First-principles data

Compound; System; Method; Remark; Result
a-GaZnO (Ga:Zn = 1:5); "Zn atom (with a share of the trapped electrons; neighbours O at 1.95, 1.99 and 1.99 Å; nearest metal Zn at 2.38 Å; 2.07 Å from the defect) at an O vacancy (charge 0; the missing O was bonded to 5 Zn; nearest metals Zn at 1.9 Å, Zn at 2.0 Å, Zn at 2.1 Å, Zn at 2.4 Å and Zn at 2.6 Å)"; LAK ΔSCF on r2SCAN geometries; "not checked against measurements; a learned potential made the glass"; core-level Zn 2p binding-energy shift (relative to its element's mean in the defect-free film) -0.13 eV
a-GaZnO (Ga:Zn = 1:1); "Zn atom (with a share of the trapped electrons; neighbours O at 1.99, 2.03 and 2.13 Å; nearest metal Zn at 2.63 Å; 1.54 Å from the defect) at an O vacancy (charge 0; the missing O was bonded to 1 Ga and 3 Zn; nearest metals Zn at 1.5 Å, Zn at 1.6 Å, Zn at 1.9 Å, Ga at 1.9 Å and Zn at 3.7 Å)"; HSE06 ΔSCF on r2SCAN geometries; "not checked against measurements; a learned potential made the glass"; core-level Zn 2p binding-energy shift (relative to its element's mean in the defect-free film) 0.43 eV
non-crystalline In–Ga–Zn oxide with [In]:[Ga]:[Zn] = 1:3:6; "Zn atom (with a share of the trapped electrons; neighbours O at 1.99, 2.04 and 2.09 Å; nearest metal Ga at 2.36 Å; 4.92 Å from the defect) at interstitial H (charge -1; as a hydroxyl; nearest metals Zn at 2.4 Å, Ga at 2.4 Å, Ga at 2.6 Å, Ga at 2.8 Å and Zn at 3.1 Å)"; LAK ΔSCF on r2SCAN geometries; "not checked against measurements; a learned potential made the glass; metals trap two of the electrons, and in HSE06 such forms are almost never as stable as charge +1; without the cell's charged background, about 0.2 eV higher per unit of positive charge"; core-level Zn 2p binding-energy shift (relative to its element's mean in the defect-free film) -0.08 eV
non-crystalline In–Ga–Zn oxide with [In]:[Ga]:[Zn] = 1:4:1; "Zn atom (neighbours O at 1.88, 1.89, 2.06 and 2.49 Å; nearest metal Ga at 2.92 Å; 2.95 Å from the defect) at interstitial H (charge +1; as a hydroxyl; nearest metals Ga at 2.3 Å, Ga at 2.6 Å, In at 2.7 Å, Zn at 3.0 Å and Ga at 3.2 Å)"; r2SCAN ΔSCF; "not checked against measurements; a learned potential made the glass; without the cell's charged background, about 0.2 eV higher per unit of positive charge"; core-level Zn 2p binding-energy shift (relative to its element's mean in the defect-free film) 0.96 eV
a-InZnO (In:Zn = 1:5); "Zn atom (neighbours O at 1.93, 1.94 and 2.02 Å; H at 1.71 Å; nearest metal Zn at 2.73 Å; 1.71 Å from the defect) at an O vacancy holding one H (charge +1; as H on metal; the missing O was bonded to 4 Zn; nearest metals Zn at 1.9 Å, Zn at 2.0 Å, Zn at 2.1 Å, Zn at 2.1 Å and Zn at 3.5 Å)"; HSE06 ΔSCF on r2SCAN geometries; "not checked against measurements; a learned potential made the glass; without the cell's charged background, about 0.2 eV higher per unit of positive charge"; core-level Zn 2p binding-energy shift (relative to its element's mean in the defect-free film) 0.22 eV
amorphous SiO2 on amorphous InGaZnO4 (model 2); "Zn atom (bonded to 3 O at 1.94 to 2.01 Å and 1 N at 2.01 Å; bonded to the added N; 2.3 Å into the amorphous InGaZnO4 from the interface) at N on O's site with added H (charge +6; 0.2 Å into the amorphous InGaZnO4 from the interface) in a stack"; PBEsol ΔSCF on HSE06 geometries; "atoms' shifts narrowly missed their lab check; one small model of the interface; includes a wider rearrangement of the stack; an unsure alignment; a final state kept from drawing electrons into an empty level"; "core-level Zn 2p binding-energy shift (relative to the same atom without the defect) 1.22 eV; initial-state part of the Zn 2p shift (relative to the same atom without the defect) 1.42 eV; final-state (screening) part of the Zn 2p shift (relative to the same atom without the defect) -0.20 eV"
non-crystalline In–Ga–Zn oxide with [In]:[Ga]:[Zn] = 1:1:2; "Zn atom (neighbours O at 1.87, 1.87 and 1.92 Å; nearest metal Zn at 2.83 Å; 2.45 Å from the defect) at an O vacancy (charge +2; the missing O was bonded to 2 In, 1 Ga and 1 Zn; nearest metals In at 2.3 Å, Zn at 2.5 Å, Ga at 2.8 Å, In at 2.8 Å and Ga at 3.0 Å)"; HSE06 ΔSCF on r2SCAN geometries; "not checked against measurements; a learned potential made the glass; without the cell's charged background, about 0.2 eV higher per unit of positive charge"; core-level Zn 2p binding-energy shift (relative to its element's mean in the defect-free film) 1.06 eV
amorphous In-Ga-Zn oxide (In:Ga:Zn = 1:2:1); "Zn atom (neighbours O at 1.95, 1.99, 2.13 and 2.28 Å; H at 1.69 Å; nearest metal Ga at 2.79 Å; 1.69 Å from the defect) at interstitial H (charge -1; as H on metal; nearest metals Zn at 1.7 Å, Ga at 1.9 Å, Zn at 2.4 Å, Ga at 2.5 Å and In at 3.4 Å)"; r2SCAN ΔSCF; "not checked against measurements; a learned potential made the glass; usually not the lowest form at this charge; without the cell's charged background, about 0.2 eV higher per unit of positive charge"; core-level Zn 2p binding-energy shift (relative to its element's mean in the defect-free film) -0.05 eV
amorphous In-Ga-Zn oxide (In:Ga:Zn = 1:1:4); "Zn atom (neighbours O at 1.95, 1.96 and 2.00 Å; H at 1.58 Å; nearest metal Zn at 2.81 Å; 1.58 Å from the defect) at an O vacancy with one H 4.2 Å away (charge -1; as H on metal; the missing O was bonded to 4 Zn; the metals nearest to the vacant site are Zn at 1.5 Å, Zn at 1.7 Å, In at 2.1 Å, Zn at 2.7 Å and Zn at 3.3 Å)"; HSE06 ΔSCF on r2SCAN geometries; "not checked against measurements; a learned potential made the glass; it may ionize in a larger cell; metals trap two of the electrons, and in HSE06 such forms are almost never as stable as charge +1; without the cell's charged background, about 0.2 eV higher per unit of positive charge"; core-level Zn 2p binding-energy shift (relative to its element's mean in the defect-free film) -0.14 eV
amorphous Al2O3/amorphous In3GaZn2O8 heterostructure; "Zn atom (bonded to 3 O at 1.88 to 1.92 Å; 5.3 Å from the defect's centre; 1.6 Å into the amorphous In3GaZn2O8 from the interface) at an In vacancy with added H (charge +1; spin moment 1 μB; 1.6 Å into the amorphous In3GaZn2O8 from the interface) in a stack"; r2SCAN ΔSCF on HSE06 geometries; "atoms' shifts narrowly missed their lab check; one small model of the interface; the mean of any spin-split line; the passivant doesn't stay bonded at the defect"; core-level Zn 2p binding-energy shift (relative to the mean line inside the amorphous In3GaZn2O8 without the defect) 0.73 eV
a-GaZnO (Ga:Zn = 2:1); "Zn atom (neighbours O at 1.92, 1.98 and 2.08 Å; H at 1.75 Å; nearest metal Zn at 2.95 Å; 1.75 Å from the defect) at an O vacancy with one H 3.0 Å away (charge -1; as H on metal; the missing O was bonded to 2 Ga and 2 Zn; the metals nearest to the vacant site are Ga at 1.1 Å, Ga at 1.7 Å, Zn at 2.5 Å, Ga at 3.2 Å and Zn at 3.4 Å)"; HSE06 ΔSCF on r2SCAN geometries; "not checked against measurements; a learned potential made the glass; metals trap two of the electrons; includes a lasting rearrangement of the glass; without the cell's charged background, about 0.2 eV higher per unit of positive charge"; core-level Zn 2p binding-energy shift (relative to its element's mean in the defect-free film) 0.05 eV